DFT results

Sc2AgAl3 in Fmmm was studied in r2SCAN meta-GGA, where its electrons per atom (filled shells, Sc 3d) equals 1.9, its band centre from the Fermi level (filled shells, Sc 3d) equals -1.65 eV, its electrons per atom (filled shells, Ag 4d) equals 9.7, its band centre from the Fermi level (filled shells, Ag 4d) equals -5.60 eV, its electrons per atom (filled shells, Al 3p) equals 2.5 and its band centre from the Fermi level (filled shells, Al 3p) equals -2.86 eV.
K6H2ClF3 in C2/m was studied in r2SCAN meta-GGA, where its electrons per atom (filled shells, K 3p) equals 6.0, its band centre from the valence band top (filled shells, K 3p) equals -12.81 eV, its electrons per atom (filled shells, H 1s) equals 1.6, its band centre from the valence band top (filled shells, H 1s) equals -0.21 eV, its electrons per atom (filled shells, Cl 3p) equals 5.7 and its band centre from the valence band top (filled shells, Cl 3p) equals -2.55 eV.
Within r2SCAN+rVV10 shifted to the HSE06 gap, C26H24MnN6O2S2 in P-1 is found to have a refractive index at long wavelengths of 1.78, an electronic permittivity of 3.16, a refractive index at 589 nm of 1.81, a birefringence at long wavelengths of 0.351, a birefringence at 589 nm of 0.382 and a Abbe number of 30.
intermetallic FeNi2Au in I4/mmm was studied in r2SCAN meta-GGA, where its nearest neighbours (Fe–Ni) equals 2.59 Å and its nearest neighbours (Ni–Au) equals 2.59 Å.